Computed values

We ran LDA on the CoCuSi2 (100) surface in Pmn2_1, #31 (5.1 Å slab) and found that its D(E) averaged from about 0.2 eV below to about 0.2 eV above EF is 0.461 states/eV per atom.